| Crystal | Space group | System | Functional | Remark | Result |
|---|---|---|---|---|---|
| Sn$_{4}$H$_{8}$N$_{2}$S$_{2}$ | C2/c, #15 | - | HSE06 | - | computed band gap 2.53 eV |
| MnB$_{4}$ | Pnnm, #58 | uniaxial strain ∥ [001]: +1.5% | GGA-PBEsol | - | D(E) averaged from about 0.2 eV below to about 0.2 eV above E$_{F}$ 0.173 states/eV per atom; near-E$_{F}$ spin polarization -25.70 %; largest on-site spin moment 0.570 μ_B; E(ε) − E(0) 2.212 meV/atom; uniaxial stress (tension positive) 6.882 GPa |
| InSb | Cmcm | - | BEEF-vdW | - | D(E) averaged from about 0.4 eV below to about 0.4 eV above E$_{F}$ 0.415 states/eV per atom |
| RhPtAl$_{2}$ | P4/mmm, #123 | - | PET-OMat-S (machine-learned potential) | - | minimum optical phonon frequency ω$_{min}$ at the Γ point (imaginary modes negative) 84.24 cm-1 |
| Ag$_{6}$AsPSe$_{8}$ | Pm, #6 | - | evGW@r2SCAN | doubtful: the cells may differ in a second way, such as a distortion that only some of them made, so their differences needn't come from the stated change | computed band gap 1.23 eV |
| WCuAl | Imma, #74 | - | EAM (force field) | - | G$_{H}$ 59.32 GPa; modulus of elasticity (Hill average) 159.5 GPa; VRH Poisson's ratio 0.345; isotropic aggregate V$_{P}$ 4.906 km s⁻¹; transverse acoustic velocity v$_{T}$ in polycrystalline form 2.389 km s⁻¹; Debye temperature Θ$_{D}$ from the average sound velocity 326.9 K |
| TaPt$_{2}$Al$_{3}$ | P4/mmm, #123 | same cell size and shape as TaCo$_{2}$Al$_{3}$ | r²SCAN | - | D(E) averaged from about 0.2 eV below to about 0.2 eV above E$_{F}$ 0.358 states/eV per atom |
| Cs2SnCl6 | I4/mmm | started as P4/mnc | PET-MAD-S 1.6 (machine-learned potential) | - | E$_{form}$ -1.81 eV/atom |
| Pd2CuSn | P4/mmm | at 4 GPa | r²SCAN | - | cell volume per atom 15.0 Å3/atom |
| COSe | R3m, #160 | - | r2SCAN+rVV10 | - | cell volume per atom 22.1 Å3/atom |
| ZrTiIr6 | Fm-3m | +1.6% uniaxial strain along [001], other dimensions held | PET-MAD-S 1.6 (machine-learned potential) | - | E(ε) − E(0) 4.508 meV/atom; uniaxial stress (tension positive) 6.119 GPa |
| Cs$_{2}$SnClBr$_{5}$ | I4mm, #107 | - | OFR2 | - | cell volume per atom 34.0 Å3/atom |
| TaCo | Pm$\bar{3}$m, #221 | - | HISS | not the ground state | D(E) averaged from about 0.2 eV below to about 0.2 eV above E$_{F}$ 0.163 states/eV per atom; near-E$_{F}$ spin polarization 27.42 %; largest on-site spin moment 1.897 μ_B |
| Ba$_{2}$PbUO$_{6}$ | Fm$\bar{3}$m, #225 | - | CHGNet 0.3.0 (machine-learned potential) | - | cell volume per atom 18.4 Å3/atom |
| Y$_{2}$NiAl$_{4}$Ge$_{2}$ | I4/mmm, #139 | - | WC | doubtful | D(E) averaged from about 0.2 eV below to about 0.2 eV above E$_{F}$ 0.361 states/eV per atom |
| Li2TiI6 (lithium titanium iodide) | #162 | - | HSE06+D3 | - | computed lowest direct bandgap 1.857 eV |